Calculated properties

compound  symmetry  case  theory  remark  result
ZrHf7N8  P-1  Va_{N}^0 defect (site 1 of 4), 32-atom cell  r²SCAN  -  average DOS within approximately ±0.4 eV of the Fermi level 0.302 states/eV per atom
Si8C5Ge3  Cm  P_{Ge} defect (site 1 of 3), 1 in 6  GGA-PBEsol  doubtful: it relaxed to a cell whose proportions differ from the given one's by over 8%  average DOS within approximately ±0.4 eV of the Fermi level 0.165 states/eV per atom
MoTa3Si2C6  P3m1  P_{C} defect (site 5 of 6), 1 in 24  HSE  -  average DOS within approximately ±0.4 eV of the Fermi level 0.310 states/eV per atom
Ni2Co16P9  P1  far pair  GGA-PBEsol  -  average DOS within approximately ±0.4 eV of the Fermi level 0.918 states/eV per atom; spin polarization ratio near the Fermi energy -41.85 %; total spin moment per cell 7.05 μB; largest on-site spin moment 0.914 μB; E(pair) − E(isolated defects) -0.017 eV